Compound; Space group; Method; Hole mass (harmonic mean over directions) [m_e]
BiGa₂Se₄; P4/nnc, #126; LDA; 0.624